With PBEsol, we obtain for Cd₅MgSe₄Te₂ (space group P31m) a bulk modulus of 47 GPa.